Computed values

DFT (PBEsol) predicts that YNi2Ge (space group No. 194) has an energy of formation of -0.64 eV per atom. r²SCAN+D3(BJ)-ATM+SOC gives Hf3Nb5Ru4 (space group I4/mmm) a volume of 17.1 Å³ per atom.